Simulation summary

Q: What does HSE06 on r2SCAN geometries give for a Zn atom (bonded to 3 O and 1 H; to 4 O without the defect; 1.69 Å from the defect) at an O vacancy holding one H (charge +1; as H on metal; the missing O was bonded to 4 Zn; nearest metals Zn at 1.9 Å, Zn at 2.0 Å, Zn at 2.2 Å, Zn at 2.3 Å and Zn at 2.7 Å) in amorphous In-Zn oxide (In:Zn = 1:5) (remark: such values missed their lab check; a learned potential made the glass)?
A: The C_Q(⁶⁷Zn) is 8.5 MHz.

Q: What does LAK on r2SCAN geometries give for a Zn atom (bonded to 4 O; 3.37 Å from the defect) at an O vacancy with one H 4.1 Å away (charge -1; as H on metal; the missing O was bonded to 1 In and 3 Zn; the metals nearest to the vacant site are In at 1.4 Å, Zn at 1.8 Å, Zn at 2.1 Å, Zn at 2.7 Å and Zn at 3.3 Å) in a-In-Zn-O (cation ratio In:Zn = 1:3) (remark: such values missed their lab check; a learned potential made the glass; it may ionize in a larger cell; metals trap two of the electrons, and in HSE06 such forms are almost never as stable as charge +1)?
A: The C_Q(⁶⁷Zn) is 19.4 MHz.

Task: estimate the r2SCAN result for a Zn atom (bonded to 3 O and 1 H; to 4 O without the defect; 1.81 Å from the defect) (the higher in coupling of 2 such) at an O vacancy holding one H (charge +1; as H on metal; the missing O was bonded to 1 In and 3 Zn; nearest metals Zn at 1.8 Å, Zn at 1.8 Å, Zn at 2.0 Å, In at 2.4 Å and Ga at 3.6 Å) in amorphous 1:1:4 indium-gallium-zinc oxide (remark: such values missed their lab check; a learned potential made the glass).
Answer: C_Q(⁶⁷Zn) -31.4 MHz and asymmetry parameter η of the electric field gradient tensor 0.60

Q: What does r2SCAN with semicore states give for a Zn atom (bonded to 4 O at 1.94 to 1.97 Å) in amorphous 1:1:2 indium-gallium-zinc oxide (pristine structure from quench run 7) (remark: such values missed their lab check; a learned potential made the glass; the sign means little, as η is near 1)?
A: The C_Q(⁶⁷Zn) is 17.5 MHz.

Task: estimate the HSE06 on r2SCAN geometries result for a Zn atom (with a share of the trapped electrons; neighbours O at 1.96, 2.05 and 2.19 Å; nearest metal Zn at 2.64 Å; 1.65 Å from the defect) at an O vacancy (charge 0; the missing O was bonded to 4 Zn; nearest metals Zn at 1.6 Å, Zn at 1.7 Å, Zn at 1.7 Å, Zn at 2.0 Å and Zn at 3.1 Å) in a-Ga-Zn-O (cation ratio Ga:Zn = 1:5) (remark: such values missed their lab check; a learned potential made the glass).
Answer: C_Q(⁶⁷Zn) 19.9 MHz and asymmetry parameter η of the electric field gradient tensor 0.72

Q: What does r2SCAN give for a Zn atom (bonded to 4 O; 3.29 Å from the defect) at interstitial H (charge +1; as a hydroxyl; nearest metals Zn at 2.5 Å, Zn at 2.5 Å, Zn at 2.5 Å, In at 2.7 Å and In at 2.8 Å) in a-In-Zn-O (cation ratio In:Zn = 1:1) (remark: such values missed their lab check; a learned potential made the glass; includes a lasting rearrangement of the glass)?
A: The C_Q(⁶⁷Zn) is 20.7 MHz and the asymmetry parameter η of the electric field gradient tensor is 0.20.

Task: estimate the LAK on r2SCAN geometries result for a Zn atom (bonded to 4 O at 1.94 to 2.03 Å) (the higher in coupling of 2 such) in a-Ga-Zn-O (cation ratio Ga:Zn = 1:2) (pristine structure from quench run 5) (remark: such values missed their lab check; a learned potential made the glass).
Answer: C_Q(⁶⁷Zn) 21.3 MHz

Q: What does LAK on r2SCAN geometries give for a Zn atom (bonded to 4 O; 3.26 Å from the defect) at an O vacancy holding one H (charge +1; as H on metal; the missing O was bonded to 2 Ga and 1 Zn; nearest metals Ga at 1.7 Å, Zn at 1.8 Å, Ga at 3.0 Å, Zn at 3.3 Å and Ga at 3.5 Å) in a-Ga-Zn-O (cation ratio Ga:Zn = 2:1) (remark: such values missed their lab check; a learned potential made the glass)?
A: The C_Q(⁶⁷Zn) is 24.4 MHz.

Q: What does HSE06 on r2SCAN geometries give for a Zn atom (bonded to 4 O; 3.57 Å from the defect) at an O vacancy (charge +2; the missing O was bonded to 2 Ga and 2 Zn; nearest metals Ga at 1.9 Å, Zn at 2.2 Å, Zn at 2.3 Å, Ga at 3.3 Å and Zn at 3.6 Å) in a-Ga-Zn-O (cation ratio Ga:Zn = 1:1) (remark: such values missed their lab check; a learned potential made the glass; includes a lasting rearrangement of the glass)?
A: The C_Q(⁶⁷Zn) is 35.3 MHz.

Q: What does HSE06 on r2SCAN geometries give for a Zn atom (bonded to 4 O and 1 H; to 4 O without the defect; 1.94 Å from the defect) at an O vacancy with one H 3.9 Å away (charge -1; as H on metal; the missing O was bonded to 1 In and 2 Ga; the metals nearest to the vacant site are In at 1.4 Å, Ga at 1.7 Å, Zn at 2.2 Å, Ga at 2.8 Å and Zn at 3.6 Å) in amorphous 1:2:1 indium-gallium-zinc oxide (remark: such values missed their lab check; a learned potential made the glass; metals trap two of the electrons, and in HSE06 such forms are almost never as stable as charge +1)?
A: The C_Q(⁶⁷Zn) is -5.8 MHz.

Task: estimate the HSE06 on r2SCAN geometries result for a Zn atom (bonded to 4 O; 2.39 Å from the defect) at interstitial H (charge +1; as a hydroxyl; nearest metals Zn at 2.4 Å, Zn at 2.4 Å, In at 2.5 Å, In at 2.6 Å and In at 2.7 Å) in amorphous 2:1:3 indium-gallium-zinc oxide (remark: such values missed their lab check; a learned potential made the glass).
Answer: C_Q(⁶⁷Zn) 17.9 MHz

Q: What does r2SCAN with semicore states give for a Zn atom (bonded to 4 O at 1.87 to 2.29 Å) in amorphous In-Ga-Zn oxide (In:Ga:Zn = 1:3:6) (defect-free, quenched sample 5) (remark: such values missed their lab check; a learned potential made the glass)?
A: The C_Q(⁶⁷Zn) is 36.5 MHz.

Q: What does LAK on r2SCAN geometries give for a Zn atom (bonded to 5 O; 3.84 Å from the defect) at an O vacancy holding one H (charge +1; as H on metal; the missing O was bonded to 1 In, 1 Ga and 1 Zn; nearest metals Ga at 1.9 Å, Zn at 2.2 Å, Zn at 2.7 Å, In at 3.0 Å and Ga at 3.7 Å) in amorphous In-Ga-Zn oxide (In:Ga:Zn = 2:1:2) (remark: such values missed their lab check; a learned potential made the glass; the sign means little, as η is near 1)?
A: The C_Q(⁶⁷Zn) is -13.1 MHz.

Task: estimate the HSE06 on r2SCAN geometries result for a Zn atom (bonded to 4 O; 3.68 Å from the defect) at an O vacancy holding one H (charge -1; as H on metal; the missing O was bonded to 2 In, 1 Ga and 1 Zn; nearest metals Ga at 1.8 Å, In at 2.1 Å, In at 2.2 Å, Zn at 2.2 Å and In at 3.5 Å) in amorphous In-Ga-Zn oxide (In:Ga:Zn = 5:1:3) (remark: such values missed their lab check; a learned potential made the glass; it may ionize in a larger cell; metals trap two of the electrons, and in HSE06 such forms are almost never as stable as charge +1).
Answer: C_Q(⁶⁷Zn) 17.0 MHz

Q: What does r2SCAN give for a Zn atom (neighbours O at 1.93, 1.98 and 2.00 Å; H at 1.70 Å; nearest metal Ga at 2.98 Å; 1.7 Å from the defect) at an O vacancy holding one H (charge -1; as H on metal; the missing O was bonded to 2 Ga and 1 Zn; nearest metals Ga at 1.3 Å, Ga at 1.7 Å, Zn at 2.1 Å, Ga at 3.0 Å and Ga at 3.5 Å) in amorphous 1:4:1 indium-gallium-zinc oxide (remark: such values missed their lab check; a learned potential made the glass; metals trap two of the electrons, and in HSE06 such forms are almost never as stable as charge +1)?
A: The C_Q(⁶⁷Zn) is -13.9 MHz and the asymmetry parameter η of the electric field gradient tensor is 0.73.

Q: What does HSE06 on r2SCAN geometries give for a Zn atom (bonded to 4 O; 3.02 Å from the defect) at interstitial H (charge -1; as H on metal; nearest metals Zn at 1.7 Å, Zn at 1.8 Å, In at 2.9 Å, Zn at 3.0 Å and Zn at 3.2 Å) in a-In-Zn-O (cation ratio In:Zn = 1:2) (remark: such values missed their lab check; a learned potential made the glass; usually not the lowest form at this charge; the sign means little, as η is near 1)?
A: The C_Q(⁶⁷Zn) is 20.0 MHz.

Task: estimate the r2SCAN result for a Zn atom (bonded to 4 O; 3.11 Å from the defect) at an O vacancy holding one H (charge +1; as H on metal; the missing O was bonded to 2 In and 1 Ga; nearest metals Ga at 1.8 Å, In at 2.5 Å, In at 2.5 Å, Zn at 3.2 Å and In at 3.6 Å) in amorphous In-Ga-Zn oxide (In:Ga:Zn = 5:1:6) (remark: such values missed their lab check; a learned potential made the glass).
Answer: C_Q(⁶⁷Zn) 26.5 MHz and asymmetry parameter η of the electric field gradient tensor 0.31

Q: What does r2SCAN with semicore states give for a Zn atom (bonded to 5 O at 1.90 to 2.48 Å) in a-In-Zn-O (cation ratio In:Zn = 2:1) (pristine structure from quench run 4) (remark: such values missed their lab check; a learned potential made the glass)?
A: The C_Q(⁶⁷Zn) is 47.8 MHz.

Task: estimate the r2SCAN result for a Zn atom (bonded to 5 O; 3.74 Å from the defect) at an O vacancy (charge 0; the missing O was bonded to 4 In; nearest metals In at 2.0 Å, In at 2.1 Å, In at 2.2 Å, In at 2.6 Å and Ga at 3.5 Å) in amorphous 3:1:2 indium-gallium-zinc oxide (remark: such values missed their lab check; a learned potential made the glass; includes a lasting rearrangement of the glass).
Answer: C_Q(⁶⁷Zn) 17.4 MHz and asymmetry parameter η of the electric field gradient tensor 0.76

Task: estimate the r2SCAN result for a Zn atom (bonded to 4 O; 3.14 Å from the defect) at interstitial H (charge +1; as a hydroxyl; nearest metals Ga at 2.3 Å, Zn at 2.3 Å, Ga at 2.6 Å, Ga at 2.7 Å and Ga at 2.8 Å) in a-Ga-Zn-O (cation ratio Ga:Zn = 5:1) (remark: such values missed their lab check; a learned potential made the glass; includes a lasting rearrangement of the glass).
Answer: C_Q(⁶⁷Zn) 13.1 MHz and asymmetry parameter η of the electric field gradient tensor 0.80

Q: What does r2SCAN give for a Zn atom (bonded to 5 O; 2.90 Å from the defect) at an O vacancy holding one H (charge -1; as H on metal; the missing O was bonded to 2 In, 1 Ga and 1 Zn; nearest metals Ga at 1.6 Å, In at 2.1 Å, In at 2.2 Å, Zn at 2.9 Å and Zn at 3.0 Å) in amorphous 3:2:1 indium-gallium-zinc oxide (remark: such values missed their lab check; a learned potential made the glass; it may ionize in a larger cell; metals trap two of the electrons, and in HSE06 such forms are almost never as stable as charge +1)?
A: The C_Q(⁶⁷Zn) is 30.3 MHz and the asymmetry parameter η of the electric field gradient tensor is 0.50.

Q: What does r2SCAN give for a Zn atom (bonded to 4 O; 2.30 Å from the defect) at interstitial H (charge +1; as a hydroxyl; nearest metals Zn at 2.3 Å, Zn at 2.5 Å, Ga at 2.7 Å, Ga at 3.0 Å and In at 3.0 Å) in amorphous InGaZnO4 (cooled at 270 K/ps) (remark: such values missed their lab check; a learned potential made the glass)?
A: The C_Q(⁶⁷Zn) is 26.3 MHz and the asymmetry parameter η of the electric field gradient tensor is 0.21.

Task: estimate the LAK on r2SCAN geometries result for a Zn atom (bonded to 4 O at 1.96 to 2.12 Å) in amorphous 2:3:1 indium-gallium-zinc oxide (pristine structure from quench run 7) (remark: such values missed their lab check; a learned potential made the glass; the sign means little, as η is near 1).
Answer: C_Q(⁶⁷Zn) 25.7 MHz